Calculated properties

[DFT-r2SCAN] orthorhombic cesium cyanate (CsOCN) (No. 46): net magnetic moment = 0.00 μB per atom
[DFT-r2SCAN] tetragonal Ba2Nb5O9 (No. 123): net magnetic moment = 0.00 μB per atom
[DFT-r2SCAN] rhombohedral Zn4SeS3 (No. 160): net magnetic moment = 0.00 μB per atom
[DFT-r2SCAN] orthorhombic Rh2ZrSi (No. 63): net magnetic moment = 0.00 μB per atom
[DFT-r2SCAN] orthorhombic IrPd2 (No. 63): net magnetic moment = 0.00 μB per atom
[DFT-r2SCAN] monoclinic Be2Sn2AsP3 (No. 5): net magnetic moment = 0.00 μB per atom
[DFT-r2SCAN] cubic Sc2O (No. 227): net magnetic moment = 0.00 μB per atom
[DFT-r2SCAN] Re3Ge7 (Cmcm): net magnetic moment = 0.00 μB per atom
[DFT-r2SCAN] MnNi7As2 (I4/mmm): net magnetic moment = 0.00 μB per atom
[DFT-r2SCAN] orthorhombic MnFe2Sn3 (No. 65): net magnetic moment = 1.26 μB per atom
[DFT-r2SCAN] TaNiSi (Pnma): net magnetic moment = 0.00 μB per atom
[DFT-r2SCAN] rhombohedral AlSiP (No. 160): net magnetic moment = 0.00 μB per atom
[r2SCAN+rVV10] rock-salt ZnO (Fm-3m): net magnetic moment = 0.00 μB per atom [experiment: ZnO (P63mc): saturation moment per atom 0.0045 μB (298 K, defect-induced, 480 nm sputtered oxygen-tuned film; thicker films diamagnetic, SQUID magnetometry)]
[r2SCAN+rVV10] orthorhombic LuCoC2 (No. 38): net magnetic moment = 0.00 μB per atom
[DFT-r2SCAN] L12 ScAl3 (Pm-3m): net magnetic moment = 0.00 μB per atom
[DFT-r2SCAN] rhombohedral Ni2ScSbO6 (No. 146): net magnetic moment = 0.00 μB per atom